Computed values

- AlVO4 (I-4), (112) surface, ending in half a plane of O over 2 O and AlV, from the bulk band edges: r2SCAN electron affinity 5.06 eV
- rhombohedral Mg₂ScNbO₆(11-20) slab (R3, no. 146), terminated by O over O and O, from the bulk band edges: r2SCAN electron affinity 3.07 eV
- monoclinic BaSrCa₂Te₄(31-1) slab (P2/m, no. 10), terminated by BaCaTe₂ (out of BaSrCa₂Te₄) over BaSrCa₂Te₄, from the bulk band edges: r2SCAN+rVV10 electron affinity 2.66 eV
- cubic Zn₄P₆N₁₂S(110) slab (I-43m, no. 217), terminated by a half layer of P over 2 N, from the bulk band edges: HSE06 electron affinity 2.02 eV
- monoclinic NaPb₂IO₆(001) slab (P2₁/c, no. 14), terminated by Pb over O, from the bulk band edges: HSE06 electron affinity 1.93 eV
- monoclinic La₂N₂Se(101) slab (C2/c, no. 15), terminated by La over N₂Se, from the bulk band edges: r2SCAN electron affinity 1.66 eV
- rhombohedral SrBi₂Te₄(0001) slab (R-3m, no. 166), terminated by Te over Bi, from the bulk band edges: r2SCAN+rVV10 electron affinity 4.43 eV
- orthorhombic Pr₆N₃S₄Br(102) slab (Pnma, no. 62), terminated by S over 2 Pr, from the bulk band edges: HSE06 (remark: 4f levels left out) electron affinity 2.84 eV
- cubic Cs₂RbYF₆(210) slab (Fm-3m, no. 225), terminated by F over RbYF₂, from the bulk band edges: r2SCAN electron affinity 0.37 eV
- tetragonal CrMoO₄F(101) slab (P4/nmm, no. 129), terminated by a half layer of Cr₂O₄ over Mo, from the bulk band edges: HSE06 electron affinity 3.43 eV
- post-perovskite Fe2O3 (Cmcm), (001) surface, ending in half a plane of FeO over O, from the bulk band edges: HSE06 electron affinity 4.60 eV; vs experiment: Fe2O3 (α, R-3c): electron affinity 4.5 eV
- cubic Mg₃NiO₄(310) slab (Pm-3m, no. 221), terminated by MgNiO₂ over Mg₂O₂, from the bulk band edges: HSE06 electron affinity 0.99 eV
- monoclinic Mg(VO)₂(PO₄)₂(010) slab (P2₁/c, no. 14), terminated by a half layer of O over V, from the bulk band edges: HSE06 electron affinity 3.63 eV
- tetragonal Ba₇SrTi₈O₂₄(100) slab (I4mm, no. 107), terminated by a half layer of Ti₈O₁₆ over Ba₇SrO₈, from the bulk band edges: HSE06 electron affinity 2.84 eV
- orthorhombic Ba₆Mg₇F₂₆(011) slab (Immm, no. 71), terminated by 2 F (out of BaF₂) over 2 Mg, from the bulk band edges: r2SCAN electron affinity 0.56 eV
- tetragonal Nb₂VO₆(100) slab (P4₂/mnm, no. 136), terminated by 3 O over Nb₂V, from the bulk band edges: HSE06 electron affinity 5.37 eV